Crystal; Symmetry; System; Theory; Remark; Result; experimental value
hexagonal LiCuGa2O4; No. 187; -; WC; -; CBM effective mass 0.35 m_e; -
rhombohedral PbB2SnO6; No. 148; +2% uniaxial strain along [0001]; LAK; -; average volume per atom 12.5 Å3/atom; -
1T-niobium diselenide; -; +5.4% shear strain between [11-20] and [0001]; HSE06+D3(BJ); -; frequency of the lowest Γ-point optical mode (negative values denote imaginary frequencies) 157.4 cm^-1; -
trigonal Pb4CdSnS6; No. 164; -; PET-MAD-S 1.6 (machine-learned potential); -; incompressibility 59 GPa; -
trigonal Ba3Al2MoO9; No. 164; -; PBEsol; -; ε(0) 34.1; -
cadmoselite (cadmium selenide); -; +0.5% biaxial strain in the (10-10) plane; r2SCAN; -; "frequency of the lowest Γ-point optical mode (negative values denote imaginary frequencies) 34.27 cm^-1; mean κ_lat (T = 300 K) 7.908 W/mK; lattice thermal conductivity perpendicular to the c axis at 300 K 7.774 W/mK; phonon thermal conductivity along the c-axis at 300 K 8.178 W/mK; directionally averaged lattice thermal conductivity at 300 K without isotope scattering 8.082 W/mK"; "unstrained CdSe (P63mc): thermal conductivity 0.063 W/(cm K) (300 K); unstrained CdSe (hexagonal, point group 6mm, P63mc): thermal conductivity 6.2 W/(m K) (single crystal, in the basal plane, 293 K), thermal conductivity 6.9 W/(m K) (single crystal, along c, 293 K)"
Na2TlBiIBr5; P1; -; PET-OMat-S (machine-learned potential); -; incompressibility 14 GPa; -
Be2SeTe; I-42d; +2.25% biaxial strain in the (100) plane, other dimensions held; r2SCAN; without LO-TO splitting; maximum zone-center phonon frequency (no LO-TO splitting) 544 cm^-1; -